Fe3SnGe (space group R-3m), spins parallel by PBEsol -> volume 14.4 Å³/atom
NiCuCl6 (space group R-3) by r2SCAN-L -> density of states within about 0.2 eV of the Fermi level 1.025 states/eV per atom
Ge4SPoTe2 (space group #42), +0.8% biaxial strain parallel to (001) by HSE06 (remark: doubtful: the cell may not be fully relaxed) -> computed band gap 0.50 eV
MnNi10 (space group #12), under uniaxial strain of +2.4% in the [010] direction by r2SCAN -> net magnetic moment 0.94 μB/atom
Y2ZnIn (space group #38) by HSE06 -> density of states within about 0.2 eV of the Fermi level 0.620 states/eV per atom, mean Fermi velocity 3.847 10⁵ m/s
CrPtF6 (space group #2), AFM, alternating (100) planes by HSE06 -> computed band gap 2.71 eV
C4O2Se4 (space group #14), pressurized to 3 GPa by rVV10 -> computed band gap 2.01 eV
CdAl2O4 (space group #74), +1.5% biaxial strain parallel to (001) by HSE06 -> longest distance from Al to its first shell of neighbours 2.074 Å, strain normal to the (001) plane -1.319 %
Cu2Cr3SbS8 (space group #166) by PBEsol -> formation energy -0.58 eV/atom
KSrSiO3F (space group #187), in the KSrCO3F lattice by B3LYP -> computed band gap 4.81 eV
GeNi6Ga (space group #123) by HSE06 -> net magnetic moment 0.38 μB/atom
MnRe2O8 (space group #164), +1.5% biaxial strain parallel to (0001) by HSE06 (remark: not the ground state) -> largest spin moment on one atom 4.379 μB